Computed values

According to LAK on r2SCAN geometries, an O atom (bonded to 2 Ga and 1 Zn; 2.92 Å from the defect) at an O vacancy (charge +2; the missing O was bonded to 2 In and 1 Ga; nearest metals In at 2.1 Å, In at 2.3 Å, Ga at 2.7 Å, Ga at 3.3 Å and Ga at 3.9 Å) in low-density amorphous InGaZnO<sub>4</sub> (4.75 g/cm³) (remark: such values missed their lab check; a learned potential made the glass; the sign means little, as η is near 1) has a C_Q(¹⁷O) of -4.53 MHz.